formula  symmetry  case  functional  remark  result
rhombohedral Zn5S4Se  R3m  Li-on-Zn substitution (site 2 of 5), 20% Li  r2SCAN+rVV10  doubtful: the moment doesn't fit the electron count, so bands are partly filled on this k-mesh  net spin magnetic moment per cell 0.687 Bohr magnetons; maximum spin magnetic moment on a single atom 0.378 Bohr magnetons
rhombohedral InGaAl2O6  R3  neutral vacant Al site (site 2 of 2), 40-atom cell  DFT-PBE  -  net spin magnetic moment per cell 3 Bohr magnetons; maximum spin magnetic moment on a single atom 0.457 Bohr magnetons
orthorhombic HfZrTi2O8  Pmm2  P-on-O substitution (site 4 of 8), 1 in 16  DFT-r2SCAN  -  net spin magnetic moment per cell 1 Bohr magnetons; maximum spin magnetic moment on a single atom 0.469 Bohr magnetons
Ca4Te3Se  Pm-3m  neutral Te-on-Ca antisite (next to 6 Te), 32-atom cell  DFT-PBEsol  doubtful: the moment doesn't fit the electron count, so bands are partly filled on this k-mesh  net spin magnetic moment per cell 1.329 Bohr magnetons; maximum spin magnetic moment on a single atom 0.402 Bohr magnetons
orthorhombic Sr2HfZrO6  Pmna  neutral vacant Zr site, 40-atom cell  DFT-PBEsol  doubtful  net spin magnetic moment per cell 0.130 Bohr magnetons; maximum spin magnetic moment on a single atom 0.060 Bohr magnetons
orthorhombic cadmium selenide  Cmc2_1  As-on-Se substitution, under -0.8% of biaxial strain in the (11-20) plane, 12.5% As  DFT-PBEsol  doubtful  net spin magnetic moment per cell 0.290 Bohr magnetons; maximum spin magnetic moment on a single atom 0.066 Bohr magnetons
orthorhombic GaAl4N5  Imm2  C-on-N substitution (next to 2 Al and 2 Ga), 20% C  DFT-PBE  doubtful  net spin magnetic moment per cell 0.112 Bohr magnetons; maximum spin magnetic moment on a single atom 0.024 Bohr magnetons
trigonal W2S3Se  P3m1  neutral W antisite on the Se site, 24-atom cell  rev-vdW-DF2  -  net spin magnetic moment per cell 1.998 Bohr magnetons; maximum spin magnetic moment on a single atom 1.236 Bohr magnetons
cubic SnSi3C4  P-43m  neutral vacant C site, 32-atom cell  DFT-PBE  doubtful: the moment doesn't fit the electron count, so bands are partly filled on this k-mesh  net spin magnetic moment per cell 1.887 Bohr magnetons; maximum spin magnetic moment on a single atom 0.128 Bohr magnetons
ZnIn2S4  -  Bi substituting for Zn in a sheet, under +1.2% of biaxial strain in its plane, 1 in 4  PBE+rVV10L  doubtful  net spin magnetic moment per cell 0.000 Bohr magnetons; maximum spin magnetic moment on a single atom 0.000 Bohr magnetons
rhombohedral MgBi2TiO6  R3  neutral Ti antisite on the Bi site (site 2 of 2), 30-atom cell  DFT (LDA)  -  net spin magnetic moment per cell 0.998 Bohr magnetons; maximum spin magnetic moment on a single atom 0.331 Bohr magnetons
monoclinic Ge3Si3N8  Pm  Sb-on-Ge substitution (site 2 of 3), 1 in 6  DFT-PBE  -  net spin magnetic moment per cell 0.957 Bohr magnetons; maximum spin magnetic moment on a single atom 0.175 Bohr magnetons
Rb2O6IBr  R3m  neutral I interstitial, 30-atom cell  r2SCAN+rVV10  doubtful  net spin magnetic moment per cell 0.500 Bohr magnetons; maximum spin magnetic moment on a single atom 0.086 Bohr magnetons
tetragonal SiGe2N4  I-42d  Sb-on-Ge substitution, 1 in 8  LAK  -  net spin magnetic moment per cell 1 Bohr magnetons; maximum spin magnetic moment on a single atom 0.198 Bohr magnetons
orthorhombic HfZr2TiO8  Cmmm  N-on-O substitution (next to 1 Hf and 2 Zr), 1 in 16  DFT-r2SCAN  -  net spin magnetic moment per cell 0.999 Bohr magnetons; maximum spin magnetic moment on a single atom 0.529 Bohr magnetons
cubic titanium orthosilicate  F-43m  F-on-O substitution, 6.25% F  PBE+U  -  net spin magnetic moment per cell 1 Bohr magnetons; maximum spin magnetic moment on a single atom 0.762 Bohr magnetons
fluorite calcium fluoride  -  S-on-F substitution, 1 in 16  DFT-PBEsol  -  net spin magnetic moment per cell 1 Bohr magnetons; maximum spin magnetic moment on a single atom 0.557 Bohr magnetons
LaTaO4  Cmc21  N substituting for O (site 2 of 4), 1 in 16  DFT-PBEsol  -  net spin magnetic moment per cell 1 Bohr magnetons
beta-lithium phosphate  Pmn2_1  Sn-on-P substitution, 1 in 4  DFT-PBE  -  net spin magnetic moment per cell 0.999 Bohr magnetons; maximum spin magnetic moment on a single atom 0.130 Bohr magnetons
trigonal Si6GeC5  P31m  neutral H at an interstitial site, 36-atom cell  DFT-r2SCAN  -  net spin magnetic moment per cell 1 Bohr magnetons; maximum spin magnetic moment on a single atom 0.153 Bohr magnetons
β-silicon nitride  P6_3/m  C-on-N substitution (site 2 of 2), 12.5% C  DFT (LDA)  doubtful  net spin magnetic moment per cell 0.111 Bohr magnetons; maximum spin magnetic moment on a single atom 0.082 Bohr magnetons
ZrSnS2Se2  P3m1  Bi substituting for Sn, 1 in 4  PBE+D3(BJ)  doubtful  net spin magnetic moment per cell 0.158 Bohr magnetons; maximum spin magnetic moment on a single atom 0.016 Bohr magnetons
Sr2ZrRuO6  I4/m  F substituting for O (4-fold site), 16.7% F  DFT-HSE06  -  net spin magnetic moment per cell 1 Bohr magnetons; maximum spin magnetic moment on a single atom 0.824 Bohr magnetons
Al2TeSe  -  I-on-Te substitution in a sheet, 1 in 9  DFT-PBE  -  net spin magnetic moment per cell 1 Bohr magnetons; maximum spin magnetic moment on a single atom 0.010 Bohr magnetons